Calculated properties

r2SCAN run on Zr₈O₃N₂ (C2/m) finished: mass per unit volume = 6.93 g/cm³, ΔE vs. competing phases = 56 meV per atom, cohesive energy = 6.83 eV per atom, D(EF) = 0.30 per eV per atom
r2SCAN run on Y₆Al₂N (Fm-3m) finished: enthalpy of formation = -0.62 eV per atom